DFT results

formula & symmetry & method & remark & result & experiment \\
\hline
ZnAl₂O₄ & P4̄2m & MACE-MPA-0 (machine-learned potential) & - & elastic constant C44 60.67 GPa; Poisson's ratio (Hill average) 0.295; longitudinal speed of sound in a polycrystal 7.120 km/s; transverse speed of sound in a polycrystal 3.837 km/s; elastic Debye temperature 555.0 K & - \\
Be₃Hg₅S₇Se & P3m1 & PET-OMat-S (machine-learned potential) & - & elastic constant C44 18.68 GPa; Poisson's ratio (Hill average) 0.361; longitudinal speed of sound in a polycrystal 3.541 km/s; transverse speed of sound in a polycrystal 1.651 km/s; elastic Debye temperature 196.7 K & - \\
Ga₂Al₂B₃N₇ & R3m & MACE-MPA-0 (machine-learned potential) & - & elastic constant C44 88.01 GPa; Poisson's ratio (Hill average) 0.309; Vickers hardness (empirical estimate) 15.66 GPa; longitudinal speed of sound in a polycrystal 9.245 km/s; transverse speed of sound in a polycrystal 4.861 km/s; elastic Debye temperature 785.2 K & - \\
TiCo₂Ni & I4̄m2 & SevenNet-l3i5 (machine-learned potential) & - & elastic constant C44 96.15 GPa; Poisson's ratio (Hill average) 0.366; longitudinal speed of sound in a polycrystal 5.556 km/s; transverse speed of sound in a polycrystal 2.554 km/s; elastic Debye temperature 378.9 K & - \\
Ge₇S₆Se & R3̄ & PET-MAD-S 1.6 (machine-learned potential) & - & elastic constant C44 39.36 GPa; Poisson's ratio (Hill average) 0.081; longitudinal speed of sound in a polycrystal 3.849 km/s; transverse speed of sound in a polycrystal 2.599 km/s; elastic Debye temperature 304.4 K & - \\
Ba₂CoAuN & P4/mmm & PET-OMat-S (machine-learned potential) & - & elastic constant C44 17.87 GPa; Poisson's ratio (Hill average) 0.309; longitudinal speed of sound in a polycrystal 3.612 km/s; transverse speed of sound in a polycrystal 1.898 km/s; elastic Debye temperature 218.7 K & - \\
Ti₂SiGeO₈ & I4̄m2 & SevenNet-l3i5+D3(BJ) (machine-learned potential) & - & elastic constant C44 68.15 GPa; Poisson's ratio (Hill average) 0.353; longitudinal speed of sound in a polycrystal 8.981 km/s; transverse speed of sound in a polycrystal 4.281 km/s; elastic Debye temperature 660.4 K & - \\
CrPt₆Sb & P4/mmm & MACE-MPA-0 (machine-learned potential) & - & elastic constant C44 42.96 GPa; Poisson's ratio (Hill average) 0.396; longitudinal speed of sound in a polycrystal 3.896 km/s; transverse speed of sound in a polycrystal 1.620 km/s; elastic Debye temperature 216.2 K & - \\
AuVS₂ & R3̄m & PET-MAD-S 1.6 (machine-learned potential) & - & elastic constant C44 31.26 GPa; Poisson's ratio (Hill average) 0.280; longitudinal speed of sound in a polycrystal 4.644 km/s; transverse speed of sound in a polycrystal 2.569 km/s; elastic Debye temperature 329.6 K & - \\
Cd₅OTe₄ & I4̄m2 & MACE-MPA-0 (machine-learned potential) & - & elastic constant C44 15.42 GPa; Poisson's ratio (Hill average) 0.357; longitudinal speed of sound in a polycrystal 3.151 km/s; transverse speed of sound in a polycrystal 1.488 km/s; elastic Debye temperature 158.1 K & - \\
AlInSe₃ & R3m & PET-OMAD-S+D3(BJ) (machine-learned potential) & - & elastic constant C44 7.48 GPa; Poisson's ratio (Hill average) 0.402 & - \\
Ni6SiSb & P4/mmm & MACE-MPA-0 (machine-learned potential) & - & elastic constant C44 92.27 GPa; Poisson's ratio (Hill average) 0.317; longitudinal speed of sound in a polycrystal 5.665 km/s; transverse speed of sound in a polycrystal 2.934 km/s; elastic Debye temperature 429.4 K & - \\
CdCeCu₂ & P6₃/mmc & MACE-MPA-0 (machine-learned potential) & - & elastic constant C44 27.30 GPa; Poisson's ratio (Hill average) 0.310; longitudinal speed of sound in a polycrystal 3.538 km/s; transverse speed of sound in a polycrystal 1.858 km/s; elastic Debye temperature 227.8 K & - \\
Nb4W2CoAg & R-3m & MACE-MPA-0 (machine-learned potential) & - & elastic constant C44 44.80 GPa; Poisson's ratio (Hill average) 0.381; longitudinal speed of sound in a polycrystal 4.693 km/s; transverse speed of sound in a polycrystal 2.055 km/s; elastic Debye temperature 270.2 K & - \\
LiAg3HfTe4 & P-43m & DFT (PBEsol) & - & elastic constant C44 10.41 GPa; Poisson's ratio (Hill average) 0.343; longitudinal speed of sound in a polycrystal 2.747 km/s; transverse speed of sound in a polycrystal 1.344 km/s; elastic Debye temperature 146.4 K & - \\
CdZn3S2Te2 & R3m & PET-MAD-S 1.6 (machine-learned potential) & - & elastic constant C44 18.21 GPa; Poisson's ratio (Hill average) 0.315; longitudinal speed of sound in a polycrystal 4.027 km/s; transverse speed of sound in a polycrystal 2.095 km/s; elastic Debye temperature 237.9 K & - \\
Fe₃B & I4̄2m & MACE-MPA-0 (machine-learned potential) & - & elastic constant C44 112.7 GPa; Poisson's ratio (Hill average) 0.277; longitudinal speed of sound in a polycrystal 6.628 km/s; transverse speed of sound in a polycrystal 3.683 km/s; elastic Debye temperature 573.6 K & Fe3B (amorphous): Poisson's ratio 0.32 (293 K) \\
FeRh₃Ni₃ & I4mm & PET-OMat-S (machine-learned potential) & - & elastic constant C44 131.9 GPa; Poisson's ratio (Hill average) 0.299; longitudinal speed of sound in a polycrystal 5.564 km/s; transverse speed of sound in a polycrystal 2.980 km/s; elastic Debye temperature 427.5 K & - \\
CrNi₂Al₃ & P4/mmm & PET-OMat-S (machine-learned potential) & not the ground state & elastic constant C44 118.5 GPa; highest zone-centre vibration of the computed cell 356.7 cm⁻¹; Poisson's ratio (Hill average) 0.286; longitudinal speed of sound in a polycrystal 6.632 km/s; transverse speed of sound in a polycrystal 3.630 km/s; elastic Debye temperature 517.8 K & - \\
TaMnRh₆ & P4/mmm & MACE-MPA-0 (machine-learned potential) & - & elastic constant C44 159.0 GPa; Poisson's ratio (Hill average) 0.275; longitudinal speed of sound in a polycrystal 5.812 km/s; transverse speed of sound in a polycrystal 3.240 km/s; elastic Debye temperature 439.8 K & - \\
AgTlSiSe₄ & I4̄ & PET-OMAD-S (machine-learned potential) & - & elastic constant C44 22.50 GPa; Poisson's ratio (Hill average) 0.258; longitudinal speed of sound in a polycrystal 2.999 km/s; transverse speed of sound in a polycrystal 1.712 km/s; elastic Debye temperature 193.2 K & - \\
VNi₇ & P6̄m2 & DFT (r2SCAN) & - & elastic constant C44 66.15 GPa; Poisson's ratio (Hill average) 0.336; longitudinal speed of sound in a polycrystal 6.233 km/s; transverse speed of sound in a polycrystal 3.101 km/s; elastic Debye temperature 471.2 K & - \\
GeTe3 & P4/mmm & MACE-MPA-0 (machine-learned potential) & - & elastic constant C44 8.80 GPa; Poisson's ratio (Hill average) 0.315; longitudinal speed of sound in a polycrystal 3.326 km/s; transverse speed of sound in a polycrystal 1.727 km/s; elastic Debye temperature 185.0 K & - \\
TaZrInAl & P4mm & PET-OMAD-S (machine-learned potential) & - & elastic constant C44 92.08 GPa; Poisson's ratio (Hill average) 0.313; longitudinal speed of sound in a polycrystal 4.607 km/s; transverse speed of sound in a polycrystal 2.403 km/s; elastic Debye temperature 301.7 K & - \\